Computed values

volume diffusion of ruthenium in its own lattice by DFT (r2SCAN) (remark: this method missed its lab check) => activation energy of diffusion, Ea, with any defect formation energy included 5.27 eV
Sc substituting for Al at the 180° domain wall on (10-10) in wurtzite AlN, the zigzag inversion boundary IDB*, charge 0, one defect per 185 Å² of wall, wall moving held flat by HSE06 on r²SCAN+rVV10 geometries (remark: not checked against measurements) => Ea for the wall step through the defect, easier direction 5.831 eV, harder-direction activation barrier for a domain-wall step across the defect 5.959 eV, maximum cumulative energy rise as the domain wall passes the defect, easier direction 6.037 eV, overall energy barrier for the domain wall to pass the defect, harder direction 6.037 eV, DW migration barrier, defect-free, same wall area 5.947 eV